1. Mg2Sb2SeS3I2 [Cm]: vdW-DF formation energy referenced to the C2/m phases of MgSbSe2I and MgSbS2I 1.171 meV atom⁻¹